Simulation summary

Task: estimate the r2SCAN meta-GGA result for tetragonal Ti5NbPd4 in P4/mmm.
Answer: logarithmic derivative of the magnetic moment with respect to volume 4.30 and bulk modulus of elasticity 148 GPa

Task: estimate the r2SCAN meta-GGA result for MnAu2Zn3 in Cmmm.
Answer: logarithmic derivative of the magnetic moment with respect to volume 0.44 and bulk modulus of elasticity 120 GPa

Task: estimate the r2SCAN meta-GGA result for hexagonal ordered Cr2Ga0.5Al0.5C in P-6m2.
Answer: logarithmic derivative of the magnetic moment with respect to volume 1.88 and bulk modulus of elasticity 163 GPa

Task: estimate the r2SCAN meta-GGA result for tetragonal BaCrCoP2 in I-4m2.
Answer: logarithmic derivative of the magnetic moment with respect to volume 2.11 and bulk modulus of elasticity 64.6 GPa

Task: estimate the r2SCAN meta-GGA result for Mo3Fe3C in Fd-3m.
Answer: logarithmic derivative of the magnetic moment with respect to volume 1.15 and bulk modulus of elasticity 229 GPa

Task: estimate the r2SCAN meta-GGA result for tetragonal GdAu2Si2 in I4/mmm.
Answer: logarithmic derivative of the magnetic moment with respect to volume 0.00 and bulk modulus of elasticity 122 GPa

Task: estimate the r2SCAN meta-GGA result for Heusler Co2MnSi.
Answer: logarithmic derivative of the magnetic moment with respect to volume 0.27 and bulk modulus of elasticity 237 GPa

Q: What does r2SCAN meta-GGA give for tetragonal Sc9HfAl2 in P4/mmm?
A: The logarithmic derivative of the magnetic moment with respect to volume is 2.60 and the bulk modulus of elasticity is 64.6 GPa.

Task: estimate the r2SCAN meta-GGA result for tetragonal Ba2Sr2In2N in I4_1/amd.
Answer: logarithmic derivative of the magnetic moment with respect to volume -1.20 and bulk modulus of elasticity 30.6 GPa

Q: What does r2SCAN meta-GGA give for cubic Cu2O3 in Ia-3?
A: The logarithmic derivative of the magnetic moment with respect to volume is 1.03 and the bulk modulus of elasticity is 186 GPa.

Task: estimate the r2SCAN meta-GGA result for Y2Sc2Sn2O in I4/mmm.
Answer: logarithmic derivative of the magnetic moment with respect to volume 0.79 and bulk modulus of elasticity 85.0 GPa

Q: What does r2SCAN meta-GGA give for tetragonal ordered LaCoGe0.5Si0.5 in P4mm?
A: The logarithmic derivative of the magnetic moment with respect to volume is 0.57 and the bulk modulus of elasticity is 53.0 GPa.

Q: What does r2SCAN meta-GGA give for Ti5NbRh2 in I4/mmm?
A: The logarithmic derivative of the magnetic moment with respect to volume is 1.58 and the bulk modulus of elasticity is 161 GPa.

Task: estimate the r2SCAN+U result for Cu2MnV3(PO4)6 in P1.
Answer: logarithmic derivative of the magnetic moment with respect to volume -0.21 and bulk modulus of elasticity 130 GPa

Q: What does r2SCAN meta-GGA give for tetragonal Fe2Rh4ZnAl in P4/mmm?
A: The logarithmic derivative of the magnetic moment with respect to volume is 0.24 and the bulk modulus of elasticity is 216 GPa.

Q: What does r2SCAN meta-GGA give for Hf2MnPd9 in P4/mmm?
A: The logarithmic derivative of the magnetic moment with respect to volume is 0.16 and the bulk modulus of elasticity is 179 GPa.